Simulation summary

At the r²SCAN+rVV10 level, C11H8Br3HgN3O [#12] shows a distance to the next valence band of 0.17 eV.

At the r²SCAN+rVV10 level, CsAs2Se3 [#62] shows a distance to the next valence band of 0.00 eV.

At the r²SCAN+rVV10 level, CsNa2PS4 [I-42m] shows a distance to the next valence band of 0.00 eV.

According to DFT (r2SCAN), InO(OH) [#31] has a distance to the next valence band of 0.02 eV.

According to DFT (r2SCAN), SrZrV2O8 [P-3m1] has a distance to the next valence band of 0.12 eV.

According to DFT (r2SCAN), In2AlP3 [#119] has a distance to the next valence band of 0.00 eV.

According to DFT (r2SCAN), K3SiH7 [C2/m] has a distance to the next valence band of 0.67 eV.

At the DFT (r2SCAN) level, GeIrSe [#4] shows a distance to the next valence band of 0.00 eV.

According to DFT (r2SCAN), RbNdSi(CN2)4 [I-4] has a distance to the next valence band of 0.17 eV.

According to r²SCAN+rVV10, Ga2GeBr6Cl2 [P-3] has a distance to the next valence band of 0.52 eV.

According to DFT (r2SCAN), BiGaSeO6 [P-31c] has a distance to the next valence band of 1.06 eV.

At the DFT (r2SCAN) level, Ca3Y2Si3O12 [Ia-3d] shows a distance to the next valence band of 0.00 eV.

At the DFT (r2SCAN) level, Rb4YAc3O8 [R-3m] shows a distance to the next valence band of 0.00 eV.

According to r²SCAN+rVV10, RbAuCl2 [#194] has a distance to the next valence band of 0.00 eV.

At the r²SCAN+rVV10 level, Ba2CdUS6 [C2/m] shows a distance to the next valence band of 0.19 eV.

At the DFT (r2SCAN) level, RbCuC2 [#131] shows a distance to the next valence band of 0.00 eV.